Calculated properties

With r²SCAN, we obtain for SmMn6Ge6 (No. 191) a mass density of 7.92 g cm⁻³, a ΔE vs. competing phases of 65 meV atom⁻¹ and a N(E_F) of 0.29 per eV per atom.